Calculated properties

## Bi2 Cu2 O4 Pb2 Se1 Te1 in Pmma
r²SCAN results
high-frequency dielectric constant ε$_{∞}$ (r2SCAN): 11.18

## Ag4 Ga4 Mg7 Pb1 Se16 in P-4
r²SCAN results
high-frequency dielectric constant ε$_{∞}$ (r2SCAN): 5.83

## zinc molybdate (ZnMoO$_{4}$) in P-1
r²SCAN results
high-frequency dielectric constant ε$_{∞}$ (r2SCAN): 3.55

## (N2O)(CF4)2(PF5)5 in R3m
r²SCAN results
high-frequency dielectric constant ε$_{∞}$ (r2SCAN): 1.74

## spinel AgIn$_{5}$S$_{8}$
r²SCAN results
high-frequency dielectric constant ε$_{∞}$ (r2SCAN): 7.07

## Cd1 Li2 Sn1 Te4 in I-42m
r²SCAN results
high-frequency dielectric constant ε$_{∞}$ (r2SCAN): 6.96

## Ir2 Sb1 Sn1 Ta1 Zr1 in P-4m2
r²SCAN results
high-frequency dielectric constant ε$_{∞}$ (r2SCAN): 15.63

## Be3 Cd1 Po4 in I-42m
r²SCAN results
high-frequency dielectric constant ε$_{∞}$ (r2SCAN): 9.04

## Pt1 Rb6 Te2 in Immm
r²SCAN results
high-frequency dielectric constant ε$_{∞}$ (r2SCAN): 3.56

## Ag1 Ge1 Hg1 K1 S4 in I-4
r²SCAN results
high-frequency dielectric constant ε$_{∞}$ (r2SCAN): 6.46

## H3 K1 Zn1 in C2/c
r²SCAN results
high-frequency dielectric constant ε$_{∞}$ (r2SCAN): 2.70

## Cu1 P3 Si4 in Cm
r²SCAN results
high-frequency dielectric constant ε$_{∞}$ (r2SCAN): 13.60

## Ti4Sn11TeO32 in Fmmm
r²SCAN results
high-frequency dielectric constant ε$_{∞}$ (r2SCAN): 4.98

## In2 O7 Sb1 Y1 in Cmcm
r²SCAN results
high-frequency dielectric constant ε$_{∞}$ (r2SCAN): 4.16

## Bi4 In1 K5 S8 Se2 in R-3m
r²SCAN results
high-frequency dielectric constant ε$_{∞}$ (r2SCAN): 6.74

## Zn25Be2S26 in Imm2
r²SCAN results
high-frequency dielectric constant ε$_{∞}$ (r2SCAN): 5.59